Simulation summary

formula & space group & method & remark & result \\
\hline
Ca4Pd & I41/amd & r2SCAN meta-GGA & - & elastic constant C11 48.6 GPa; elastic constant C12 15.9 GPa; elastic constant C13 16.5 GPa; elastic constant C33 34.8 GPa; elastic constant C44 14.1 GPa; elastic constant C66 12.9 GPa \\
Ba2In2Sb2P & P-1 & r2SCAN+rVV10 & - & avg. Bader vol. (Ba) 28.5 Å^3; avg. Bader vol. (In) 26.2 Å^3; avg. Bader vol. (Sb) 39.6 Å^3; avg. Bader vol. (P) 31.2 Å^3 \\
Lu(OH)2Br & P21/m & r2SCAN+rVV10 & - & bulk modulus K 58 GPa \\
CsYMgSe3 & Cmcm & r2SCAN+rVV10 & - & main component Vzz of the EFG tensor at Mg -1.25 ×10²¹ V/m²; η of the EFG at Mg 0.20; magnitude of the Mg quadrupole coupling constant 6.02 MHz; highest Mg NQR frequency 1.79 MHz \\
TlSr2PuBr8 & P2/m & r2SCAN+U & - & avg. Bader vol. (Tl) 33.1 Å^3; avg. Bader vol. (Sr) 20.4 Å^3; avg. Bader vol. (Pu) 21.8 Å^3; avg. Bader vol. (Br) 44.0 Å^3 \\
Ga9As8N & P31m & r2SCAN meta-GGA & - & K/μ 1.56; longitudinal wave velocity 5.18 km s⁻¹; transverse elastic wave velocity vt 3.04 km s⁻¹; mean sound speed 3.37 km s⁻¹; TD 363 K; minimum lattice thermal conductivity 0.82 W m⁻¹ K⁻¹ \\
C12H9BrN2 & P-1 & r2SCAN+rVV10 & - & average electron effective mass 5.10 m_e \\
HoOCl & P4/nmm & r2SCAN meta-GGA & - & shear modulus of elasticity 38.8 GPa; E 100 GPa; Poisson ratio (ν) 0.29; ρ 7.24 g/cm^3; modulus of hydrostatic compression 68.7 GPa; universal anisotropy factor AU 2.1 \\
Hf4MoPd3 & P4/mmm & r2SCAN meta-GGA & - & unscreened free-electron (Drude) plasma energy 4.89 eV; lowest bare plasma energy over all polarisations 4.46 eV; lowest plasmon excitation energy 12.01 eV; quasi-static Q_LSPR (−ε1/ε2) at 633 nm 0.29; fraction of incident sunlight absorbed by an opaque specimen 39 %; visible transmittance T_vis at a film thickness of 10 nm 34 % \\
CoInSn4 & C2/c & r2SCAN meta-GGA & - & avg. Bader vol. (Co) 14.0 Å^3; avg. Bader vol. (In) 25.1 Å^3; avg. Bader vol. (Sn) 25.9 Å^3 \\
AgSn4(PO4)6 & P-1 & r2SCAN meta-GGA & - & elastic constant C45 -15.4 GPa; elastic constant C46 6.3 GPa; elastic constant C56 15.7 GPa \\
C8H9CoNO6 & P-1 & r2SCAN+rVV10 & - & dE_g/dP -32.9 meV/GPa; calculated derivative of the band gap with respect to ln V 0.74 eV; calculated direct band gap deformation potential ∂Eg,dir/∂ln V 0.72 eV; volume scaling exponent of the magnetic moment -0.02; modulus of hydrostatic compression 22.5 GPa \\
Ca2Pt4Zn3Ge & P-4m2 & r2SCAN meta-GGA & - & Pt 5d PDOS per atom integrated over occupied states 9.3; centroid of the occupied Pt 5d PDOS (EF = 0) -3.35 eV; Zn 3d PDOS per atom integrated over occupied states 10; centroid of the occupied Zn 3d PDOS (EF = 0) -7.30 eV; Ge 4s PDOS per atom integrated over occupied states 1.6; centroid of the occupied Ge 4s PDOS (EF = 0) -9.04 eV \\
Y2CuAg3 & P4mm & r2SCAN meta-GGA & - & atomic volume 20.3 Å^3/atom \\
ordered Ba0.2Sr0.8O & C2/m & r2SCAN meta-GGA & - & heat of formation -2.92 eV atom⁻¹ \\
YAg(SeO4)2 & R-3 & HSE06 hybrid DFT & - & calculated bandgap energy 4.72 eV \\
Ta3FeRu2 & Cmmm & r2SCAN meta-GGA & - & net magnetization 0.00 μB per atom \\
VCl4 & P-1 & r2SCAN+U+rVV10 & - & elastic constant C45 0.2 GPa; elastic constant C46 -0.1 GPa; elastic constant C56 0.9 GPa \\
NaO3 & Imm2 & r2SCAN meta-GGA & - & hole eff. mass (b direction) 13 m_e; a-axis hole effective mass 24 m_e; effective mass of holes in the c direction 42 m_e \\
Fe2AlGe & P4/mmm & r2SCAN meta-GGA & - & average QTAIM charge of Fe -0.70 e; average QTAIM charge of Al 1.84 e; average QTAIM charge of Ge -0.45 e \\
HfIrSn & P-62m & r2SCAN meta-GGA & - & shear modulus of elasticity 71.5 GPa; E 189 GPa; Poisson ratio (ν) 0.32; ρ 14.3 g/cm^3; modulus of hydrostatic compression 178 GPa; universal anisotropy factor AU 0.16 \\
TiCoCuGa & F-43m & r2SCAN meta-GGA & metallic, and in good metals electrons carry most of the heat & K/μ 2.11; longitudinal wave velocity 5.75 km s⁻¹; transverse elastic wave velocity vt 3.10 km s⁻¹; mean sound speed 3.46 km s⁻¹; TD 439 K; minimum lattice thermal conductivity 1.2 W m⁻¹ K⁻¹ \\
Mg4Pd5Al & P4/mmm & r2SCAN meta-GGA & - & Im ε_inter at ħω = 0.5 eV 81; Im ε_inter at ħω = 0.75 eV 33; Im ε_inter at ħω = 1 eV 20; Im ε_inter at ħω = 1.25 eV 11; Im ε_inter at ħω = 1.5 eV 8.2; Im ε_inter at ħω = 2 eV 7.0 \\
Rb4OBrCl & Cmcm & r2SCAN+rVV10 & - & atomic volume 34.4 Å^3/atom \\